Rh [Fm-3m, no. 225], decohesion at a (111) layer of interstitial boron atoms, 4.0 B atoms/nm² (1 per 4 primitive surface cells), charge-neutral supercell, cleaved between atomic layers 2.19 Å apart
functional: r2SCAN+rVV10 on r2SCAN geometries
remark: not checked against measurements; r2SCAN probably overstates the clean faces' magnetism
relaxed ΔW_sep per B atom (bulk-to-surface E_seg, negative if embrittling): -0.20 eV
relative shift of the relaxed separation work from the pure-crystal value: -2.4 %
ideal work of separation to form two relaxed surfaces: 5.19 J/m²